Simulation summary

compound; symmetry; case; theory; result
KHg2F6; R32; -; r2SCAN; "spin polarisation of the current, negative for the minority spin 0.00 %; lowest plasma frequency of any direction 2.78 eV; highest plasma frequency of any direction 2.78 eV; resistivity times mean free path 28.5 10⁻¹⁶ Ω m²; resistivity times mean free path, along the best axis 28.5 10⁻¹⁶ Ω m²; resistivity times mean free path, along the worst axis 28.6 10⁻¹⁶ Ω m²"
Rb3Zn7TlSn6Sb10; R3c; -; HSE06; "computed least direct gap 0.94 eV; density 5.65 g/cm³; energy above competing phases 15 meV/atom"
NdCu2Ga2; I4/mmm; -; r2SCAN; "phonon-limited resistivity at 300 K along the best direction in r2SCAN 17.46 μΩ cm; ratio of the highest to the lowest resistivity by direction in r2SCAN 1.40; phonon-limited resistivity at 77 K by Ziman's formula in r2SCAN 4.43 μΩ cm; rise of the phonon-limited resistivity with temperature at 300 K in r2SCAN 0.346 % per K; Drude lifetime of the electrons at 300 K 6.6 fs; plasma energy in r2SCAN 5.88 eV"
Mg3Zr4N7; I4/mmm; wavelength: 1064, thickness: 10; PBEsol, for the best-conducting or the mean polarisation; energy of the lowest plasmon for the best-conducting or the mean polarisation 1.42 eV
Na9RhSi6O18; R3; -; r²SCAN+rVV10; "shear modulus 48 GPa; Young's modulus 123 GPa"
Cs4Ag2Te3; Pm; -; r²SCAN+rVV10; "density 4.42 g/cm³; energy above competing phases 102 meV/atom; cohesive energy 2.71 eV/atom"
Sr2ZnSb2; Pm; -; r²SCAN+rVV10; energy of formation -0.99 eV per atom
BiInS2; P-3m1; -; optB86b-vdW; energy of formation -0.37 eV per atom